Simulation summary

an isolated pair of neutral Lu atoms, lowest electronic state found, classical scattering by the repulsive part of the potential, by centre-of-mass energy
functional: scalar-relativistic ωB97M-V
remark: not checked against measurements
cross section for momentum transfer at an energy of 100 eV: 5.10 Å²
cross section for momentum transfer at an energy of 300 eV: 3.37 Å²
cross section for momentum transfer at an energy of 1000 eV: 2.05 Å²
cross section for momentum transfer at an energy of 3000 eV: 1.22 Å²